crystal & symmetry & system & method & remark & result \\
\hline
α-quartz SiO$_{2}$ & No. 154 & substitutional B on the Si site neighboring Cu at an interstitial site, charge -1, spin 1/2, about C2 symmetry, nucleus: Si with 4 O at 1.65 to 1.71 Å and 1 Cu at 2.34 Å, 2.34 Å from the atom with the most spin & HSE06 & this charge is never the stable one & net spin on the atom (in its Voronoi cell) 0.229 electrons; net s spin on the atom (in its PAW sphere) 0.034 electrons; net p spin on the atom (in its PAW sphere) 0.056 electrons; net d spin on the atom (in its PAW sphere) 0.024 electrons \\
β-Si3N4 & P63/m & As on N's site, charge -3, spin 1/2, on the N site with 3 Si at a mean 1.74 Å, about C1 symmetry, nucleus: Si with 3 N at 1.80 to 1.98 Å and 1 As at 2.28 Å, 2.28 Å from the atom with the most spin & PBEsol on HSE06 geometries & this charge is never the stable one & net spin on the atom (in its Voronoi cell) 0.105 electrons \\
4H-SiC & - & substitutional B on the C site neighboring substitutional N on the C site, 4H polytype, charge +1, spin 1/2, on the hexagonal site of C and the quasi-cubic site of C, about C1 symmetry, nucleus: Si with 3 C at 1.87 to 1.90 Å and 1 B at 2.00 Å, 2.0 Å from the atom with the most spin & DD-PBE0 on HSE06 geometries & - & net spin on the atom (in its Voronoi cell) 0.090 electrons \\
monoclinic ZrO2 & P21/c & C on O's site next to a vacancy of O, charge -1, spin 1/2, on the O site with 4 Zr at a mean 2.21 Å and the O site with 3 Zr at a mean 2.09 Å, about C1 symmetry, nucleus: Zr with 6 O at 2.04 to 2.28 Å, with the most spin & DD-PBE0 on HSE06 geometries & - & net spin on the atom (in its Voronoi cell) 0.331 electrons \\
baddeleyite-type HfO$_{2}$ & - & substitutional Au on the Hf site, charge 0, spin 1/2, about C1 symmetry, nucleus: Au with 4 O at 1.94 to 2.01 Å, part of the defect, 3.01 Å from the atom with the most spin & r2SCAN on HSE06 geometries & this charge is never the stable one & net spin on the atom (in its Voronoi cell) 0.015 electrons \\
diamond cubic Si & No. 227 & Zr at an interstitial site, charge 0, spin 1, about C3v symmetry, nucleus: Zr with 10 Si at 2.48 to 2.83 Å, part of the defect and with the most spin & r2SCAN on HSE06 geometries & the ground state is unsure; not fully relaxed & net spin on the atom (in its Voronoi cell) 0.529 electrons \\
ZB InP & - & substitutional O on the P site, charge 0, spin 1/2, about Td symmetry, nucleus: P with 4 In at 2.56 to 2.57 Å, 8.32 Å from the atom with the most spin, mean of 12 alike & PBEsol on HSE06 geometries & - & net spin on the atom (in its Voronoi cell) 0.007 electrons \\
zinc-blende SiGe & F-43m & interstitial H next to interstitial O, an ordered alloy, charge 0, spin 1/2, about Cs symmetry, nucleus: Si with 1 H at 1.52 Å, 1 O at 1.63 Å and 2 Ge at 2.35 Å, 3.13 Å from the atom with the most spin & HSE06 & this charge is never the stable one & net spin on the atom (in its Voronoi cell) 0.042 electrons; net s spin on the atom (in its PAW sphere) 0.001 electrons; net p spin on the atom (in its PAW sphere) 0.004 electrons; net d spin on the atom (in its PAW sphere) 0.003 electrons \\